Within DFT-LDA, orthorhombic Pca2_1 ZrO2 with Al and Sc on 3.12% and 3.12% of the cation sites and compensating V_O on 1.56% of the O sites (stress-free, Zr30AlScO63 SQS supercell, one configuration) is found to have a ⟨ε^S⟩, static relative permittivity of 25.5, an εaa(0) at fixed strain, a being the long axis of 21.7, an ε22^S (static) of 26.3 and an εc at fixed strain (static, polar axis) of 28.6.

Within ωB97M-V//ωB97X-D3(BJ), the gas-phase dissociation CF3CHFCF3⁻ (much stretched) → i-C3F7⁻ + H (parent molecule: 1,1,1,2,3,3,3-heptafluoropropane) (remark: not checked against measurements) is found to have a 0 K dissociation energy of 1.89 eV.

an N vacancy near the interface of Si3N4 on the polar faces of Al0.25Ga0.75N (4.0 Å into the amorphous Si3N4 from interface 2, the N face, (000-1), of Al0.25Ga0.75N against Si3N4, at a site bonded to 3 Si) was studied in HISS (remark: one site in one model; the defect moves or rebonds away from this site; the same calculation in HSE06 missed its lab check), where its effective correlation energy U (negative for negative-U behavior), charge state 0 equals -1.10 eV.

Within r2SCAN on r2SCAN+rVV10 geometries, a surface C atom (bonded to 3 H, and to C of the adsorbate; 0.2 Å above the adsorbate-free surface's top heavy atom) beside reacted 2,2,6,6-tetramethyl-3,5-heptanedione (enol) (turned into C12H23O2 (with CH3 from the slab, on Si)) on amorphous SiO2 with 4.1 Si-CH3 per nm² (coverage 0.34 per nm²) (remark: one small patch, and a learned potential made the glass; other products may be lower) is found to have a ground-state q_Bader(C) of 0.00 e and a Q_Bader of C (final state, incl. core-hole charge) of -1.08 e.

Al on Ni's site paired with one Ni vacancy in Ni2Al3 [P-3m1] was studied in r2SCAN + transition-state theory with r2SCAN vibrations (remark: this method missed its lab check on diffusion in compounds; a lower path may exist), where its log10 D_defect (cm²/s) at 300 °C, in-plane (⊥ c) equals -23.0.

the breaking of the Si-O bond in a cluster model of SiO2, Si(OSiH3)2(OH)-OSiH3, on reaction with H2F3⁻ in the aqueous phase (microsolvated by 3 extra waters, 1 mol/L etchant, associative route) was studied in ωB97M-V/SMD//B3LYP-D4 (remark: this method missed its lab check), where its Gibbs free energy barrier at 25 °C (largest rise from the reactants or any preceding minimum) equals 43.9 kJ mol⁻¹, its decadic logarithm of the Eyring–Polanyi rate per bond in s⁻¹ at 25 °C with etchant at 1 mol dm⁻³ equals 5.1 and its per-bond log_10(k_TST/L mol⁻¹ s⁻¹) at 25 °C in the dilute limit equals 5.1.

the oxidative attack of H2O2 on the In–Sb bond of the In(OH)2(H2O)–SbH2 cluster model of InSb in water (multistep oxidation in 1 M etchant with 3 extra explicit solvent waters) was studied in ωB97M-V/SMD//B3LYP-D4 (remark: this method missed its lab check; probably too high, as this functional overestimates saddles with a long O-O bond; the metal has fewer neighbors than in many solids, so may react far more easily than its film; the metal may hold too few waters; ωB97M-V's barriers on metals are below measured ones), where its gas-phase electronic contribution to the activation free energy at 25 °C equals 118.4 kJ mol⁻¹, its continuum solvation contribution to the Gibbs energy of activation at 25 °C equals 5.2 kJ mol⁻¹, its ΔZPE term of the free-energy barrier ΔG‡ at 25 °C equals -8.1 kJ mol⁻¹, its thermal enthalpy term in the activation free energy at 25 °C equals 1.0 kJ mol⁻¹ and its −TΔS contribution to ΔG‡ at 25 °C equals 1.4 kJ mol⁻¹.

the gas-phase ion-pair formation e⁻ + Rh(hfac)(CO) → Rh(hfac)⁻ + CO⁺ + e⁻ (hfac: hexafluoroacetylacetonato) was studied in ωB97M-V//ωB97X-D3(BJ) (remark: not checked against measurements; spin-contaminated), where its thermochemical threshold at 0 K equals 14.55 eV.

Within HSE, the N_C–O_i complex in 4H-CSi (4H polytype, charge 0, spin 1/2, on the quasi-cubic site of C, about Cs symmetry, nucleus: C with 4 Si at 1.88 to 1.90 Å, 3.57 Å from the atom with the most spin) (remark: this charge is never the stable one) is found to have an isotropic ¹³C hyperfine coupling constant of 20.6 MHz, an anisotropic ¹³C HFC A_aniso (A∥ = A_iso + 2A_aniso) of 0.16 MHz, a spin density integrated over the atom's Voronoi cell of 0.004 electrons and a PAW-sphere s spin population of the atom of 0.003 electrons.

N at the Σ11(332)[1-10] STGB in bcc Mo (interstitial segregant, 1.07 atoms/nm² of boundary) was studied in PBEsol + Landauer transport (remark: the same calculation in r2SCAN missed its lab check on pure metals' clean boundaries; may not be converged), where its additional specific resistance due to the solute equals 0.014 fΩ m², its specific resistance equals 0.900 fΩ m², its mean electron reflectivity equals 52.9 % and its area-normalized Landauer conductance equals 0.5877 ×10¹⁵ S/m².

Within ωB97M-V//ωB97X-D3(BJ), the gas-phase dissociation RuI⁻ → Ru + I⁻ (remark: not checked against measurements; an atom's spin-orbit lowering may be too small) is found to have a 0 K dissociation energy of 1.25 eV.

Cu_2 supported on CH3-passivated Si(111), every top-layer Si atom capped by a single CH3 (lowest-energy structure found, unreacted with the surface) was studied in rev-vdW-DF2 (remark: the same calculation in r2SCAN+rVV10 missed its lab check; an atom lies within the surface; may include a change of the surface itself; includes the cost of raising sunken adatoms to the surface), where its energy per atom to break the cluster up completely into isolated adatoms on the surface equals -0.36 eV and its detachment energy of one atom to an isolated adatom equals -0.72 eV.